First-principles data

amorphous InGaZnO4 of low density (4.75 g/cm³), Ga atom (neighbours O at 1.80, 1.81 and 1.91 Å; nearest metal Ga at 2.97 Å; 1.84 Å from the defect) with the most spin in its sphere at an O vacancy (charge +1; the missing O was bonded to 1 In and 2 Ga; nearest metals In at 1.7 Å, Ga at 1.8 Å, Ga at 2.3 Å, Ga at 3.2 Å and Ga at 3.6 Å) by HSE06 on r2SCAN geometries (remark: a learned potential made the glass; this form is never the stable one in HSE06) → s contribution to the local spin moment in the PAW sphere 0.064 electrons, p-orbital spin population in the atom's PAW sphere 0.083 electrons, atomic d spin population ρd within the PAW radius 0.012 electrons